Substitutional Sn on the Si site in orthorhombic Au₄Si [C222₁] (1 in 6) was studied in r2SCAN+SOC (remark: doubtful: it includes the strain energy of another functional's geometry), where its substitution energy equals 0.49 eV.
A (101) slab of tetragonal NiAuSn₄ [P4/mmm] (3.7 Å film) was studied in GGA-PBEsol, where its work function equals 4.27 eV.
Experimentally, Bi2Te3 (R-3m) has an ionisation energy of 5.3 eV (photoemission threshold). A sheet of Bi2Te3 [R3m] (1 layer) was studied in r2SCAN+D4, where its ionization potential equals 5.55 eV.
Within HSE06 hybrid DFT, a (100) slab of monoclinic Au₉Sn [C2/m] (14.0 Å film) is found to have a work function of 4.93 eV.
The (10-10) surface of Hf6PtP2 [P-62m] (12.7 Å film) was studied in MS-B86bl, where its work function equals 3.72 eV.
Substitutional Au on the Si site in hexagonal Bi₂Si₃O₉ [P6₃/m] (1 in 6) was studied in r2SCAN+rVV10, where its net spin moment of the cell equals 1 μB and its largest spin moment on one atom equals 0.278 μB.
Within optPBE-vdW, a (101̄0) slab of rhombohedral BaPdAg₂In₄ [R3̄m] (6.7 Å film) is found to have a calculated band gap of 0.00 eV.
Within r2SCAN meta-GGA, the (001) surface of NbNi4 [Imma] (18.3 Å film) is found to have a work function of 4.77 eV.
A (100) slab of orthorhombic TiPtSi₂ [Pmn2₁] (10.0 Å film) was studied in GGA-PBEsol, where its density of states within about 0.2 eV of the Fermi level equals 0.518 states/eV per atom.
Within r2SCAN+D3(BJ), a neutral Hf-on-Au antisite in Hf4AuSnN2 [P-6m2] (32-atom cell) is found to have a density of states within about 0.4 eV of the Fermi level of 0.406 states/eV per atom.
Within PET-OMat-S (machine-learned potential), the (010) surface of TiNiAl6 [C2/m] (9.8 Å film) is found to have a surface energy of 1.24 J/m².
A neutral Sr antisite on the Ba site in rhombohedral Ba₂SrReO₆ [R3̄] (30-atom cell) was studied in r2SCAN meta-GGA, where its mean outward shift of the defect site's first shell of neighbours equals -0.074 Å and its largest shift of a host atom equals 0.195 Å.
A neutral Bi vacancy defect (site 1 of 2) in rhombohedral Bi₂InFeO₆ [R3] (30-atom cell) was studied in BLYP, where its net spin moment of the cell equals 12 μB and its largest spin moment on one atom equals 3.528 μB.
Within r2SCAN meta-GGA, substitutional In on the Sc site (next to 3 C) in rhombohedral Sc₈C₃O [R3̄m] (1 in 16) is found to have a lattice constant a of 6.584 Å, a lattice constant c of 16.16 Å, a mean distance from the doped site to its 3 nearest neighbours of 2.454 Å and a change in volume per atom of -0.720 %.
Substitutional Ga on the Zn site in cubic CoPtZn₂ [Fm3̄m] (1 in 16) was studied in GGA-PBEsol (remark: doubtful), where its density of states within about 0.4 eV of the Fermi level equals 0.611 states/eV per atom.
Sr5CaSn10 [Amm2] was studied in HISS, where its volume equals 31.1 Å³ per atom.